First-principles data

The (10-1) surface of Cu2InAlSeS3 (P1) (ending in Cu over Se, from the bulk band edges) was studied in r2SCAN meta-GGA, where its ionization energy equals 5.1 eV. Within r2SCAN meta-GGA, the (010) surface of Tb3InS6 (Pnnm) (ending in Tb over S and S, from the bulk band edges) (remark: 4f levels left out) is found to have an ionization energy of 5.1 eV. The (100) facet of cubic HfS2 (Fd-3m, no. 227) (top layer HfS2, then HfS2, from the bulk band edges) was studied in HSE06 hybrid DFT, where its ionization energy equals 6.6 eV. The (112) facet of tetragonal ordered MgSe0.2S0.8 (I4/mmm, no. 139) (top layer half a plane of MgSe, then MgS, from the bulk band edges) was studied in HSE06 hybrid DFT, where its ionization energy equals 5.9 eV. Within r2SCAN meta-GGA, the (103) facet of tetragonal LiO2Yb (I4_1/amd, no. 141) (top layer Li, then O and O, from the bulk band edges) is found to have an ionization energy of 4.5 eV. Within HSE06 hybrid DFT, the (11-1) facet of monoclinic AgInSeTe (Cc, no. 9) (top layer Ag, then Se, from the bulk band edges) is found to have an ionization energy of 5.7 eV. Within HSE06 hybrid DFT, the (0001) surface of Bi2NiGaO6 (R3) (ending in Ga over 3 O, from the bulk band edges) is found to have an ionization energy of 5.5 eV. Within HSE06 hybrid DFT, the (101) facet of monoclinic C5H6N3NaO7 (P2_1/m, no. 11) (top layer Na, then H2N, from the bulk band edges) is found to have an ionization energy of 7.1 eV.